DFT results

* CuMg2InSe4 (Cm): r2SCAN+rVV10 enthalpy of formation -1.0 eV per atom
* orthorhombic Ca3BiAs (Pmmn): r2SCAN+rVV10 enthalpy of formation -1.2 eV per atom
* orthorhombic Sr2BN2Cl (Pnma): r2SCAN meta-GGA enthalpy of formation -1.7 eV per atom
* V4GaC3 (P63/mmc): r2SCAN meta-GGA enthalpy of formation -0.6 eV per atom